Computed values

crystal  method  remark  0 K thermochemical threshold energy [eV]
reaction InH$_2$(NH$_2$)(g) + e⁻ → InH$_2$⁺(g) + NH$_2$⁻(g) + e⁻  PBE0-D3(BJ)//ωB97X-D3(BJ)  not checked against measurements  9.32